Simulation summary

DFT-HSE06 run on Sr2Ti2Bi2OF2 (Fmmm) finished: mean density of states in a window of roughly ±0.4 eV centred on E_F = 0.264 states/eV per atom
DFT-HSE06 run on rhombohedral zinc(II) selenide(11-20) surface (R3m, rhombohedral), 8.0 Å thick film finished: VBM depth below vacuum = 6.44 eV [experiment: ZnSe (F-43m): ionisation energy 6.82 eV (vacuum-cleaved surface)]
DFT-PBEsol run on orthorhombic RuSc7N8 (Fmmm, orthorhombic), dopants on nearby sites finished: mean density of states in a window of roughly ±0.4 eV centred on E_F = 0.299 states/eV per atom, spin polarization around the Fermi energy = -8.89 %, total spin moment per cell = 0.755 μ_B, maximum local spin moment = 0.223 μ_B, energy of the pair relative to the two isolated defects = 0.013 eV
DFT-HSE06 run on rhombohedral CuPt2Co(11-20) surface (R3m, rhombohedral), 4.0 Å thick film (remark: doubtful) finished: mean density of states in a window of roughly ±0.2 eV centred on E_F = 0.217 states/eV per atom, spin polarization around the Fermi energy = 4.08 %
HISS run on B-type yttrium(III) oxide(001) surface, 5.6 Å thick film finished: CBM depth below vacuum = 1.39 eV [experiment: Y2O3 (Ia-3): electron affinity 1.84 eV]
DFT-HSE06 run on triclinic Cu2Ba3Cs2Sb2S10 (P-1, triclinic), S-site P (PS) (site 1 of 5), site fraction 1/20 finished: unit-cell edge length a = 7.523 angstrom, b lattice parameter = 9.023 angstrom, cell parameter along the c axis = 9.469 angstrom, mean distance between the dopant and its 3 nearest neighbours = 2.366 angstrom, change in average atomic volume = 0.852 %
DFT-PBEsol run on orthorhombic Sn4Cu4Pd3Ni5 (Pmmm, orthorhombic) finished: aggregate compressional wave velocity V_P = 4.823 km s⁻¹, polycrystalline shear wave velocity = 2.250 km s⁻¹, elastic Debye temperature θ_D = 315.1 K
BEEF-vdW run on monoclinic Sn4Ni2Ca3(010) surface (C2/m, monoclinic), 6.8 Å thick film (remark: doubtful: it includes the strain energy of another functional's geometry) finished: E_surf = 0.81 J/m^2